Relaxed structures from a DFT study of SiH3SiHSiH3 adsorbed on Si-terminated CoSi2(111) precovered with 3.6 CO per nm²

They can include metastable forms and reference structures, such as a clean host or a free molecule. Learned potentials proposed many of the starting structures, and made any amorphous part.

A slab (C4Co36H7O4Si75), relaxed in rev-vdW-DF2 with the first 54 atoms held:
126
Lattice="11.3475 0 0 -5.6737 9.8272 0 0 0 27.5" pbc="T T F"
Si 0 2.184 6
Si 3.783 2.184 6
Si 7.565 2.184 6
Si -1.891 5.46 6
Si 1.891 5.46 6
Si 5.674 5.46 6
Si -3.782 8.735 6
Si 0 8.735 6
Si 3.783 8.735 6
Co 1.891 1.092 6.772
Co 5.674 1.092 6.772
Co 9.456 1.092 6.772
Co 0 4.368 6.772
Co 3.783 4.368 6.772
Co 7.565 4.368 6.772
Co -1.891 7.643 6.772
Co 1.891 7.643 6.772
Co 5.674 7.643 6.772
Si 0 0 7.544
Si 3.783 0 7.544
Si 7.565 0 7.544
Si -1.891 3.276 7.544
Si 1.891 3.276 7.544
Si 5.674 3.276 7.544
Si -3.783 6.552 7.544
Si 0 6.552 7.544
Si 3.783 6.552 7.544
Si 1.891 1.092 9.088
Si 5.674 1.092 9.088
Si 9.456 1.092 9.088
Si 0 4.368 9.088
Si 3.783 4.368 9.088
Si 7.565 4.368 9.088
Si -1.891 7.643 9.088
Si 1.891 7.643 9.088
Si 5.674 7.643 9.088
Co 0 0 9.861
Co 3.783 0 9.861
Co 7.565 0 9.861
Co -1.891 3.276 9.861
Co 1.891 3.276 9.861
Co 5.674 3.276 9.861
Co -3.783 6.552 9.861
Co 0 6.552 9.861
Co 3.783 6.552 9.861
Si 0 2.184 10.633
Si 3.783 2.184 10.633
Si 7.565 2.184 10.633
Si -1.891 5.46 10.633
Si 1.891 5.46 10.633
Si 5.674 5.46 10.633
Si -3.782 8.735 10.633
Si 0 8.735 10.633
Si 3.783 8.735 10.633
Si -0.013 0.027 12.162
Si 7.571 0.018 12.171
Si 1.893 3.272 12.161
Si 5.657 3.299 12.161
Si 9.428 3.267 12.161
Si 3.769 6.539 12.171
Si -3.778 6.554 12.16
Si -0.032 6.571 12.171
Si -1.923 9.826 12.162
Co 1.855 5.457 12.942
Co 3.79 8.732 12.944
Co -0.013 8.77 12.943
Co -0.006 2.206 12.972
Co 3.778 2.175 12.967
Co 7.53 2.204 13.004
Co -1.905 5.44 12.997
Co 5.682 5.477 12.997
Co -3.816 8.743 12.969
Si 1.875 1.1 13.715
Si 5.653 1.104 13.719
Si 9.444 1.096 13.691
Si -0.015 4.371 13.708
Si 3.762 4.375 13.682
Si 7.55 4.376 13.742
Si -1.906 7.655 13.68
Si 1.876 7.654 13.67
Si 5.66 7.654 13.712
Si 0.004 2.224 15.248
Si 3.772 2.15 15.238
Si 1.808 5.461 15.21
Si 3.796 8.709 15.217
Si -3.845 8.758 15.243
Si -0.005 8.803 15.215
Si 7.507 2.192 15.282
Si -1.889 5.44 15.278
Si 5.662 5.505 15.272
Co 9.435 1.096 16.008
Co 3.745 4.377 15.992
Co -1.911 7.662 15.984
Co 1.866 7.658 15.987
Co 1.864 1.104 16.148
Co 5.653 1.111 16.382
Co -0.03 4.391 16.389
Co 7.54 4.38 16.395
Co 5.645 7.636 16.376
Si 11.285 0.065 16.637
Si 9.446 3.182 16.65
Si 1.935 3.287 16.624
Si 5.548 3.344 16.632
Si 3.64 6.505 16.628
Si -3.711 6.627 16.636
Si -0.02 6.691 16.632
Si 1.962 9.77 16.646
Si -1.952 9.768 16.656
C 5.869 1.183 18.111
C 7.561 4.393 18.142
C 0.02 4.611 18.118
C 5.477 7.421 18.098
Si 2.173 1.027 18.494
H 3.098 2.118 18.983
O 5.38 7.254 19.246
O 6.023 1.258 19.263
O 7.58 4.406 19.305
O 0.056 4.75 19.273
H -0.75 2.139 19.389
H -3.327 7.74 19.407
H -1.098 8.683 19.425
Si -2.539 8.978 19.675
Si 0.287 1.218 19.937
H 5.338 9.706 20.143
H -2.708 9.382 21.109
H 0.806 1.739 21.236

A slab (C4Co36H7O4Si75), relaxed in rev-vdW-DF2 with the first 54 atoms held:
126
Lattice="11.3475 0 0 -5.6737 9.8272 0 0 0 27.5" pbc="T T F"
Si 0 2.184 6
Si 3.783 2.184 6
Si 7.565 2.184 6
Si -1.891 5.46 6
Si 1.891 5.46 6
Si 5.674 5.46 6
Si -3.782 8.735 6
Si 0 8.735 6
Si 3.783 8.735 6
Co 1.891 1.092 6.772
Co 5.674 1.092 6.772
Co 9.456 1.092 6.772
Co 0 4.368 6.772
Co 3.783 4.368 6.772
Co 7.565 4.368 6.772
Co -1.891 7.643 6.772
Co 1.891 7.643 6.772
Co 5.674 7.643 6.772
Si 0 0 7.544
Si 3.783 0 7.544
Si 7.565 0 7.544
Si -1.891 3.276 7.544
Si 1.891 3.276 7.544
Si 5.674 3.276 7.544
Si -3.783 6.552 7.544
Si 0 6.552 7.544
Si 3.783 6.552 7.544
Si 1.891 1.092 9.088
Si 5.674 1.092 9.088
Si 9.456 1.092 9.088
Si 0 4.368 9.088
Si 3.783 4.368 9.088
Si 7.565 4.368 9.088
Si -1.891 7.643 9.088
Si 1.891 7.643 9.088
Si 5.674 7.643 9.088
Co 0 0 9.861
Co 3.783 0 9.861
Co 7.565 0 9.861
Co -1.891 3.276 9.861
Co 1.891 3.276 9.861
Co 5.674 3.276 9.861
Co -3.783 6.552 9.861
Co 0 6.552 9.861
Co 3.783 6.552 9.861
Si 0 2.184 10.633
Si 3.783 2.184 10.633
Si 7.565 2.184 10.633
Si -1.891 5.46 10.633
Si 1.891 5.46 10.633
Si 5.674 5.46 10.633
Si -3.782 8.735 10.633
Si 0 8.735 10.633
Si 3.783 8.735 10.633
Si 7.557 0.002 12.149
Si -0.013 0.026 12.162
Si 3.761 0.024 12.168
Si 1.88 3.265 12.165
Si 5.672 3.286 12.16
Si 9.429 3.277 12.154
Si 7.551 6.543 12.179
Si 0.008 6.568 12.171
Si 3.752 6.567 12.173
Co -1.883 5.457 12.944
Co -3.806 8.741 12.925
Co -0.014 8.766 12.949
Co -0.034 2.204 12.997
Co 3.79 2.204 13.001
Co 7.552 2.168 12.993
Co 1.881 5.441 13
Co 5.638 5.467 12.969
Co 3.776 8.761 12.97
Si 1.874 1.097 13.69
Si 5.662 1.098 13.71
Si 9.439 1.099 13.713
Si -0.017 4.378 13.719
Si 3.77 4.377 13.741
Si 7.552 4.38 13.675
Si -1.908 7.655 13.674
Si 1.875 7.655 13.69
Si 5.657 7.654 13.708
Si -1.872 5.495 15.214
Si 5.625 5.5 15.246
Si -3.821 8.72 15.19
Si -0.044 8.795 15.219
Si 3.782 8.783 15.245
Si 7.542 2.147 15.262
Si -0.071 2.206 15.269
Si 3.801 2.186 15.278
Si 1.849 5.451 15.284
Co 1.863 1.103 16.009
Co 7.543 4.39 15.98
Co -1.914 7.663 16.003
Co 1.864 7.662 16
Co 5.643 7.663 16.132
Co 5.649 1.114 16.39
Co 9.428 1.119 16.397
Co -0.02 4.388 16.377
Co 3.757 4.379 16.386
Si 0.058 0.003 16.64
Si 1.86 3.188 16.62
Si 5.749 3.349 16.629
Si 9.347 3.369 16.619
Si -3.764 6.558 16.615
Si 3.72 6.643 16.652
Si -0.029 6.686 16.659
Si 1.869 9.738 16.658
Si -2.007 9.78 16.65
C 5.596 1.091 18.133
C 9.442 1.332 18.127
C 3.732 4.191 18.12
C 0 4.438 18.121
Si 5.468 7.405 18.483
H 5.91 6.028 18.921
O 5.573 1.076 19.296
O 9.444 1.486 19.281
O 3.718 4.03 19.273
O 0.013 4.46 19.283
H -3.191 8.942 19.325
H 2.712 8.868 19.421
H 2.421 6.474 19.494
Si 3.399 7.577 19.713
Si -4.578 8.832 19.87
H 0.495 0.366 19.977
H 3.84 7.552 21.144
H -4.539 8.195 21.221

A slab (C4Co36H7O4Si75), relaxed in rev-vdW-DF2 with the first 54 atoms held:
126
Lattice="11.3475 0 0 -5.6737 9.8272 0 0 0 27.5" pbc="T T F"
Si 0 2.184 6
Si 3.783 2.184 6
Si 7.565 2.184 6
Si -1.891 5.46 6
Si 1.891 5.46 6
Si 5.674 5.46 6
Si -3.782 8.735 6
Si 0 8.735 6
Si 3.783 8.735 6
Co 1.891 1.092 6.772
Co 5.674 1.092 6.772
Co 9.456 1.092 6.772
Co 0 4.368 6.772
Co 3.783 4.368 6.772
Co 7.565 4.368 6.772
Co -1.891 7.643 6.772
Co 1.891 7.643 6.772
Co 5.674 7.643 6.772
Si 0 0 7.544
Si 3.783 0 7.544
Si 7.565 0 7.544
Si -1.891 3.276 7.544
Si 1.891 3.276 7.544
Si 5.674 3.276 7.544
Si -3.783 6.552 7.544
Si 0 6.552 7.544
Si 3.783 6.552 7.544
Si 1.891 1.092 9.088
Si 5.674 1.092 9.088
Si 9.456 1.092 9.088
Si 0 4.368 9.088
Si 3.783 4.368 9.088
Si 7.565 4.368 9.088
Si -1.891 7.643 9.088
Si 1.891 7.643 9.088
Si 5.674 7.643 9.088
Co 0 0 9.861
Co 3.783 0 9.861
Co 7.565 0 9.861
Co -1.891 3.276 9.861
Co 1.891 3.276 9.861
Co 5.674 3.276 9.861
Co -3.783 6.552 9.861
Co 0 6.552 9.861
Co 3.783 6.552 9.861
Si 0 2.184 10.633
Si 3.783 2.184 10.633
Si 7.565 2.184 10.633
Si -1.891 5.46 10.633
Si 1.891 5.46 10.633
Si 5.674 5.46 10.633
Si -3.782 8.735 10.633
Si 0 8.735 10.633
Si 3.783 8.735 10.633
Si 5.647 3.278 12.144
Si 3.79 0.018 12.172
Si 7.547 0.026 12.154
Si 11.322 0.001 12.168
Si 1.897 3.296 12.174
Si 9.435 3.271 12.167
Si 3.78 6.549 12.154
Si -0.01 6.56 12.183
Si 7.54 6.557 12.167
Co -0.004 2.189 12.922
Co -1.92 5.454 12.95
Co 3.748 8.734 12.944
Co -3.792 8.751 12.92
Co 3.781 2.199 13.03
Co 7.528 2.203 12.998
Co 5.659 5.444 12.995
Co 1.9 5.48 13.006
Co 0.011 8.757 13.005
Si 1.871 1.097 13.702
Si 5.659 1.101 13.739
Si 9.445 1.101 13.675
Si -0.013 4.372 13.691
Si 3.77 4.377 13.739
Si 7.549 4.378 13.708
Si -1.908 7.652 13.684
Si 1.882 7.654 13.727
Si 5.659 7.658 13.673
Si -0.014 2.166 15.187
Si -1.96 5.443 15.228
Si 3.742 8.742 15.206
Si -3.821 8.769 15.182
Si 3.732 2.185 15.305
Si 7.55 2.215 15.265
Si 1.877 5.496 15.293
Si 5.668 5.477 15.262
Si 0.006 8.745 15.291
Co 9.429 1.105 16.003
Co -0.03 4.375 16.01
Co -1.92 7.648 15.996
Co 5.648 7.661 15.997
Co 1.859 1.097 16.124
Co 5.64 1.098 16.414
Co 3.748 4.388 16.403
Co 7.532 4.379 16.378
Co 1.857 7.654 16.39
Si -1.82 3.236 16.647
Si 5.642 3.29 16.591
Si -3.805 6.676 16.639
Si 5.61 9.818 16.616
Si 7.641 0.054 16.655
Si 1.761 3.267 16.651
Si -0.134 6.501 16.655
Si 3.846 6.641 16.653
Si -1.987 9.749 16.656
C 7.602 4.41 18.121
C 3.726 4.502 18.145
C 1.761 7.611 18.132
C 5.727 1.094 18.156
Si 1.972 0.969 18.487
H 2.947 1.97 19.056
O 5.804 1.111 19.316
H -0.795 2.496 19.294
O 7.631 4.423 19.283
O 3.732 4.591 19.304
O 1.715 7.596 19.294
H -3.784 7.652 19.273
H -1.542 8.532 19.611
Si -2.996 8.851 19.701
Si 0.028 1.358 19.808
H 10.529 0.127 19.861
H -3.336 9.17 21.125
H 0.522 1.682 21.18

A slab (C4Co36H7O4Si75), relaxed in rev-vdW-DF2 with the first 54 atoms held:
126
Lattice="11.3475 0 0 -5.6737 9.8272 0 0 0 27.5" pbc="T T F"
Si 0 2.184 6
Si 3.783 2.184 6
Si 7.565 2.184 6
Si -1.891 5.46 6
Si 1.891 5.46 6
Si 5.674 5.46 6
Si -3.782 8.735 6
Si 0 8.735 6
Si 3.783 8.735 6
Co 1.891 1.092 6.772
Co 5.674 1.092 6.772
Co 9.456 1.092 6.772
Co 0 4.368 6.772
Co 3.783 4.368 6.772
Co 7.565 4.368 6.772
Co -1.891 7.643 6.772
Co 1.891 7.643 6.772
Co 5.674 7.643 6.772
Si 0 0 7.544
Si 3.783 0 7.544
Si 7.565 0 7.544
Si -1.891 3.276 7.544
Si 1.891 3.276 7.544
Si 5.674 3.276 7.544
Si -3.783 6.552 7.544
Si 0 6.552 7.544
Si 3.783 6.552 7.544
Si 1.891 1.092 9.088
Si 5.674 1.092 9.088
Si 9.456 1.092 9.088
Si 0 4.368 9.088
Si 3.783 4.368 9.088
Si 7.565 4.368 9.088
Si -1.891 7.643 9.088
Si 1.891 7.643 9.088
Si 5.674 7.643 9.088
Co 0 0 9.861
Co 3.783 0 9.861
Co 7.565 0 9.861
Co -1.891 3.276 9.861
Co 1.891 3.276 9.861
Co 5.674 3.276 9.861
Co -3.783 6.552 9.861
Co 0 6.552 9.861
Co 3.783 6.552 9.861
Si 0 2.184 10.633
Si 3.783 2.184 10.633
Si 7.565 2.184 10.633
Si -1.891 5.46 10.633
Si 1.891 5.46 10.633
Si 5.674 5.46 10.633
Si -3.782 8.735 10.633
Si 0 8.735 10.633
Si 3.783 8.735 10.633
Si 9.429 3.278 12.144
Si 3.758 0.001 12.168
Si 7.572 0.018 12.172
Si 11.328 0.026 12.154
Si 1.87 3.274 12.167
Si 5.68 3.296 12.173
Si 7.562 6.549 12.154
Si -0.026 6.558 12.167
Si 3.771 6.56 12.183
Co 3.779 2.191 12.921
Co -3.816 8.733 12.942
Co -0.01 8.752 12.923
Co -0.037 2.204 12.995
Co 7.563 2.199 13.03
Co -1.907 5.444 12.995
Co 1.861 5.458 12.954
Co 5.682 5.48 13.006
Co 3.792 8.755 13.005
Si 1.881 1.101 13.67
Si 5.653 1.098 13.703
Si 9.442 1.101 13.738
Si -0.017 4.377 13.707
Si 3.767 4.373 13.691
Si 7.552 4.377 13.738
Si -1.906 7.657 13.671
Si 1.873 7.654 13.691
Si 5.664 7.654 13.725
Si 3.769 2.167 15.187
Si 1.818 5.446 15.232
Si -3.819 8.744 15.202
Si -0.045 8.775 15.188
Si -0.016 2.216 15.261
Si 7.517 2.185 15.303
Si -1.897 5.475 15.262
Si 5.657 5.499 15.291
Si 3.784 8.745 15.29
Co 1.865 1.105 15.992
Co 3.749 4.376 16.009
Co -1.92 7.66 15.993
Co 1.859 7.653 16.01
Co 5.643 1.103 16.126
Co 9.43 1.098 16.402
Co -0.035 4.379 16.379
Co 7.529 4.39 16.404
Co 5.637 7.653 16.388
Si 0.082 0.052 16.645
Si 1.958 3.234 16.642
Si 5.545 3.271 16.647
Si 9.422 3.288 16.598
Si -3.722 6.642 16.646
Si -0.028 6.675 16.641
Si -1.954 9.82 16.628
Si 1.8 9.758 16.649
Si 3.649 6.5 16.655
C 9.543 1.03 18.143
C 0.029 4.414 18.122
C 7.517 4.526 18.145
C 5.545 7.605 18.13
Si 5.779 1.181 18.503
H 7.035 1.91 18.918
O 9.641 0.997 19.301
H 2.81 2.337 19.251
O 0.053 4.429 19.285
O 7.53 4.631 19.302
O 5.503 7.585 19.292
H -0.368 7.86 19.262
Si 4.201 2.432 19.793
H 4.602 3.87 19.846
H 1.862 8.643 19.831
Si 0.417 9.018 19.791
H 4.223 1.869 21.177
H -0.045 9.324 21.179

A slab (C4Co36H7O4Si75), relaxed in rev-vdW-DF2 with the first 54 atoms held:
126
Lattice="11.3475 0 0 -5.6737 9.8272 0 0 0 27.5" pbc="T T F"
Si 0 2.184 6
Si 3.783 2.184 6
Si 7.565 2.184 6
Si -1.891 5.46 6
Si 1.891 5.46 6
Si 5.674 5.46 6
Si -3.782 8.735 6
Si 0 8.735 6
Si 3.783 8.735 6
Co 1.891 1.092 6.772
Co 5.674 1.092 6.772
Co 9.456 1.092 6.772
Co 0 4.368 6.772
Co 3.783 4.368 6.772
Co 7.565 4.368 6.772
Co -1.891 7.643 6.772
Co 1.891 7.643 6.772
Co 5.674 7.643 6.772
Si 0 0 7.544
Si 3.783 0 7.544
Si 7.565 0 7.544
Si -1.891 3.276 7.544
Si 1.891 3.276 7.544
Si 5.674 3.276 7.544
Si -3.783 6.552 7.544
Si 0 6.552 7.544
Si 3.783 6.552 7.544
Si 1.891 1.092 9.088
Si 5.674 1.092 9.088
Si 9.456 1.092 9.088
Si 0 4.368 9.088
Si 3.783 4.368 9.088
Si 7.565 4.368 9.088
Si -1.891 7.643 9.088
Si 1.891 7.643 9.088
Si 5.674 7.643 9.088
Co 0 0 9.861
Co 3.783 0 9.861
Co 7.565 0 9.861
Co -1.891 3.276 9.861
Co 1.891 3.276 9.861
Co 5.674 3.276 9.861
Co -3.783 6.552 9.861
Co 0 6.552 9.861
Co 3.783 6.552 9.861
Si 0 2.184 10.633
Si 3.783 2.184 10.633
Si 7.565 2.184 10.633
Si -1.891 5.46 10.633
Si 1.891 5.46 10.633
Si 5.674 5.46 10.633
Si -3.782 8.735 10.633
Si 0 8.735 10.633
Si 3.783 8.735 10.633
Si 3.757 0.006 12.15
Si 0.002 0.019 12.172
Si 1.876 3.261 12.172
Si 5.675 3.282 12.167
Si 9.428 3.288 12.166
Si -3.782 6.551 12.161
Si -0.012 6.577 12.153
Si 3.755 6.57 12.178
Si 1.872 9.822 12.16
Co 1.859 5.455 12.943
Co 5.661 5.479 12.924
Co -0.035 2.202 13
Co 3.786 2.178 12.952
Co 7.55 2.167 12.997
Co -1.882 5.479 12.992
Co -3.787 8.727 12.976
Co -0.039 8.757 12.995
Co 3.78 8.763 12.97
Si 1.878 1.1 13.697
Si 5.654 1.101 13.715
Si 9.439 1.1 13.737
Si -0.014 4.377 13.719
Si 3.77 4.375 13.675
Si 7.546 4.38 13.681
Si -1.911 7.654 13.71
Si 1.876 7.651 13.674
Si 5.659 7.651 13.712
Si 3.809 2.196 15.225
Si 1.856 5.425 15.214
Si 5.628 5.494 15.184
Si 3.791 8.752 15.25
Si -0.035 2.219 15.286
Si 7.506 2.169 15.275
Si -1.878 5.509 15.263
Si -3.791 8.708 15.252
Si -0.073 8.773 15.267
Co 1.869 1.106 16.014
Co 3.762 4.383 16.002
Co 7.542 4.388 15.991
Co 1.866 7.653 15.975
Co 5.655 7.66 16.151
Co 5.653 1.106 16.391
Co 9.422 1.11 16.38
Co -0.023 4.376 16.374
Co -1.906 7.649 16.406
Si 0.055 0.009 16.639
Si 9.343 3.351 16.613
Si 3.72 6.544 16.624
Si 7.492 6.497 16.627
Si 0.086 6.602 16.631
Si 1.868 9.729 16.625
Si 3.67 0.062 16.664
Si 1.976 3.242 16.662
Si 5.645 3.409 16.66
C 5.671 1.137 18.135
C 9.34 1.26 18.117
C -0.014 4.303 18.118
C -1.796 7.505 18.14
Si 5.409 7.289 18.482
H 5.888 5.915 18.898
O 5.678 1.144 19.298
O 9.261 1.375 19.272
O -0.019 4.258 19.28
O -1.718 7.395 19.296
H 2.403 6.126 19.365
H -3.659 9.413 19.425
H 2.566 8.556 19.485
Si 3.308 7.275 19.667
Si -4.87 8.769 20.011
H 11.195 0.013 20.414
H 3.763 7.162 21.092
H -4.495 7.954 21.204

A slab (C4Co36H7O4Si75), relaxed in rev-vdW-DF2 with the first 54 atoms held:
126
Lattice="11.3475 0 0 -5.6737 9.8272 0 0 0 27.5" pbc="T T F"
Si 0 2.184 6
Si 3.783 2.184 6
Si 7.565 2.184 6
Si -1.891 5.46 6
Si 1.891 5.46 6
Si 5.674 5.46 6
Si -3.782 8.735 6
Si 0 8.735 6
Si 3.783 8.735 6
Co 1.891 1.092 6.772
Co 5.674 1.092 6.772
Co 9.456 1.092 6.772
Co 0 4.368 6.772
Co 3.783 4.368 6.772
Co 7.565 4.368 6.772
Co -1.891 7.643 6.772
Co 1.891 7.643 6.772
Co 5.674 7.643 6.772
Si 0 0 7.544
Si 3.783 0 7.544
Si 7.565 0 7.544
Si -1.891 3.276 7.544
Si 1.891 3.276 7.544
Si 5.674 3.276 7.544
Si -3.783 6.552 7.544
Si 0 6.552 7.544
Si 3.783 6.552 7.544
Si 1.891 1.092 9.088
Si 5.674 1.092 9.088
Si 9.456 1.092 9.088
Si 0 4.368 9.088
Si 3.783 4.368 9.088
Si 7.565 4.368 9.088
Si -1.891 7.643 9.088
Si 1.891 7.643 9.088
Si 5.674 7.643 9.088
Co 0 0 9.861
Co 3.783 0 9.861
Co 7.565 0 9.861
Co -1.891 3.276 9.861
Co 1.891 3.276 9.861
Co 5.674 3.276 9.861
Co -3.783 6.552 9.861
Co 0 6.552 9.861
Co 3.783 6.552 9.861
Si 0 2.184 10.633
Si 3.783 2.184 10.633
Si 7.565 2.184 10.633
Si -1.891 5.46 10.633
Si 1.891 5.46 10.633
Si 5.674 5.46 10.633
Si -3.782 8.735 10.633
Si 0 8.735 10.633
Si 3.783 8.735 10.633
Si -0.011 0.02 12.145
Si 1.89 3.282 12.135
Si 3.759 0.013 12.166
Si 7.571 0.018 12.173
Si 5.645 3.299 12.162
Si 9.45 3.273 12.15
Si -0.01 6.539 12.168
Si 3.781 6.53 12.16
Si 7.555 6.553 12.169
Co -0.01 8.742 12.904
Co 3.792 8.726 12.943
Co 0.009 2.205 12.996
Co 3.757 2.202 13.02
Co 7.543 2.217 12.965
Co -1.903 5.44 13.01
Co 1.884 5.439 13.011
Co -3.817 8.751 13.001
Co 5.667 5.463 13.09
Si 1.874 1.102 13.698
Si 5.664 1.091 13.678
Si 9.44 1.096 13.664
Si -0.01 4.373 13.7
Si 3.765 4.371 13.737
Si 7.561 4.371 13.729
Si -1.897 7.655 13.67
Si 1.876 7.655 13.664
Si 5.659 7.657 13.711
Si 7.537 2.213 15.23
Si 3.79 8.734 15.202
Si -0.002 8.763 15.16
Si -0.001 2.206 15.255
Si 3.739 2.157 15.282
Si -1.886 5.427 15.288
Si 1.848 5.463 15.275
Si -3.83 8.794 15.274
Si 5.681 5.497 15.367
Co 9.438 1.104 15.981
Co -1.906 7.657 15.977
Co 1.876 7.654 15.996
Co 5.647 1.088 16.068
Co 1.871 1.099 16.416
Co -0.012 4.381 16.431
Co 3.77 4.379 16.438
Co 5.67 7.662 16.424
Co 7.58 4.358 16.464
Si 5.678 3.227 16.633
Si 1.875 3.281 16.622
Si -0.018 6.686 16.642
Si 1.909 9.81 16.569
Si 11.221 0.061 16.66
Si 9.443 3.178 16.665
Si -3.693 6.623 16.653
Si 3.68 6.635 16.654
Si -1.835 9.75 16.658
H 7.797 5.323 17.725
C 1.798 1.01 18.154
C -0.065 4.482 18.168
C 3.679 4.518 18.172
C 5.7 7.603 18.163
Si 5.681 1.368 18.372
Si 7.135 3.43 18.611
H 4.392 1.75 19.046
H 8.344 2.781 19.221
O 1.73 0.961 19.315
O -0.101 4.528 19.33
O 3.6 4.6 19.331
O 5.713 7.567 19.326
H 6.581 4.401 19.602
H 2.57 9.7 19.61
H 0.509 8.406 19.853
Si 1.109 9.774 19.909
H 6.577 0.54 21.265

A slab (C4Co36O4Si72), relaxed in rev-vdW-DF2 with the first 54 atoms held:
116
Lattice="11.3475 0 0 -5.6737 9.8272 0 0 0 27.5" pbc="T T F"
Si 0 2.184 6
Si 3.783 2.184 6
Si 7.565 2.184 6
Si -1.891 5.46 6
Si 1.891 5.46 6
Si 5.674 5.46 6
Si -3.782 8.735 6
Si 0 8.735 6
Si 3.783 8.735 6
Co 1.891 1.092 6.772
Co 5.674 1.092 6.772
Co 9.456 1.092 6.772
Co 0 4.368 6.772
Co 3.783 4.368 6.772
Co 7.565 4.368 6.772
Co -1.891 7.643 6.772
Co 1.891 7.643 6.772
Co 5.674 7.643 6.772
Si 0 0 7.544
Si 3.783 0 7.544
Si 7.565 0 7.544
Si -1.891 3.276 7.544
Si 1.891 3.276 7.544
Si 5.674 3.276 7.544
Si -3.783 6.552 7.544
Si 0 6.552 7.544
Si 3.783 6.552 7.544
Si 1.891 1.092 9.088
Si 5.674 1.092 9.088
Si 9.456 1.092 9.088
Si 0 4.368 9.088
Si 3.783 4.368 9.088
Si 7.565 4.368 9.088
Si -1.891 7.643 9.088
Si 1.891 7.643 9.088
Si 5.674 7.643 9.088
Co 0 0 9.861
Co 3.783 0 9.861
Co 7.565 0 9.861
Co -1.891 3.276 9.861
Co 1.891 3.276 9.861
Co 5.674 3.276 9.861
Co -3.783 6.552 9.861
Co 0 6.552 9.861
Co 3.783 6.552 9.861
Si 0 2.184 10.633
Si 3.783 2.184 10.633
Si 7.565 2.184 10.633
Si -1.891 5.46 10.633
Si 1.891 5.46 10.633
Si 5.674 5.46 10.633
Si -3.782 8.735 10.633
Si 0 8.735 10.633
Si 3.783 8.735 10.633
Si -0.011 0.026 12.167
Si 3.772 0.026 12.167
Si 7.553 0.006 12.15
Si 1.88 3.266 12.172
Si 5.674 3.277 12.161
Si 9.432 3.276 12.162
Si 7.555 6.54 12.182
Si 0.008 6.563 12.178
Si 3.752 6.563 12.178
Co -3.793 8.745 12.908
Co -0.01 8.764 12.949
Co 3.769 8.764 12.947
Co -0.032 2.203 12.997
Co 3.792 2.203 12.996
Co 7.553 2.168 12.99
Co 1.88 5.44 13
Co -1.881 5.453 12.95
Co 5.642 5.455 12.951
Si 1.879 1.096 13.691
Si 5.663 1.098 13.721
Si 9.439 1.099 13.723
Si -0.016 4.375 13.747
Si 3.772 4.374 13.747
Si 7.552 4.377 13.685
Si -1.904 7.652 13.676
Si 1.877 7.654 13.696
Si 5.66 7.653 13.677
Si -1.892 5.493 15.23
Si 5.63 5.495 15.231
Si -3.806 8.723 15.17
Si -0.049 8.792 15.221
Si 3.785 8.792 15.221
Si 7.541 2.149 15.265
Si -0.064 2.182 15.278
Si 3.799 2.183 15.278
Si 1.869 5.463 15.292
Co 1.867 1.102 16.003
Co 7.542 4.386 15.992
Co -1.912 7.658 16.002
Co 1.867 7.663 16.007
Co 5.648 7.66 16.002
Co 5.648 1.115 16.371
Co 9.431 1.114 16.368
Co -0.019 4.383 16.364
Co 3.754 4.383 16.363
Si 1.868 3.185 16.622
Si 5.738 3.353 16.63
Si 9.345 3.351 16.629
Si 7.542 6.581 16.644
Si 1.866 9.74 16.649
Si -0.029 6.679 16.653
Si 3.766 6.68 16.652
Si -5.598 9.774 16.67
Si -2.014 9.773 16.668
C 5.595 1.118 18.116
C 9.483 1.115 18.114
C 0 4.424 18.111
C 3.728 4.425 18.11
O 5.572 1.13 19.278
O 9.502 1.124 19.276
O 0.014 4.439 19.272
O 3.712 4.44 19.271
